Sn5Ge3Si4 (space group P3m1); MACE-MPA-0 (machine-learned potential); incompressibility 56 GPa
MgBeZn2Te4 (space group P3m1); PBEsol; incompressibility 47 GPa
Al2SnTe (space group I-42d); SevenNet-0 (machine-learned potential); incompressibility 40 GPa
TaVGe (space group P-62m); r²SCAN; incompressibility 193 GPa
Ga2AlB2P5 (space group Cm); PET-OMAD-S+D3(BJ) (machine-learned potential); incompressibility 109 GPa
K2MgZrSe4 (space group P2/m); PET-MAD-S 1.6 (machine-learned potential); incompressibility 42 GPa
RuCo2Ni2Al5 (space group Amm2); PET-OMat-S (machine-learned potential); incompressibility 171 GPa
Te2As2Se (space group R-3m); rVV10; incompressibility 39 GPa
KZrTe2 (space group R3m); MACE-MPA-0 (machine-learned potential); incompressibility 31 GPa
Sc2Al3SiGe (space group Cm); r²SCAN; incompressibility 98 GPa
La2Pt2SiGe3 (space group Amm2); PET-MAD-S 1.6 (machine-learned potential); incompressibility 90 GPa
Au4In4Te7Se (space group Cm); MACE-MPA-0+D3(BJ) (machine-learned potential); incompressibility 29 GPa
ZnAlGaSeTe3 (space group P1); PET-OMat-S (machine-learned potential); incompressibility 31 GPa
Al3Ga3P5As (space group P1); HSE06; incompressibility 87 GPa
MgTl2SiTe2Se2 (space group C2); PBEsol; incompressibility 26 GPa
Mg2Zn3STe4 (space group R3m); LDA; incompressibility 51 GPa
Ir2InGa (space group P4/mmm); MACE-MPA-0 (machine-learned potential); incompressibility 209 GPa
Ba2Zn7Al (space group P-4m2); PET-MAD-S 1.6 (machine-learned potential); incompressibility 43 GPa
Ba2SiTe4 (space group P2_1/m); PBEsol; incompressibility 26 GPa
Sc3AlN4 (space group P-43m); PBEsol; incompressibility 158 GPa
LaNiGeN (space group P4/nmm); PBEsol; incompressibility 139 GPa
Be6Mn8Si6O24SeS (space group P23); HISS (remark: not the ground state); incompressibility 128 GPa
Pb4CdTe5 (space group C2/m); MACE-MPA-0 (machine-learned potential); incompressibility 40 GPa
La3ScAs4Te4 (space group Pm); MACE-MPA-0 (machine-learned potential); incompressibility 56 GPa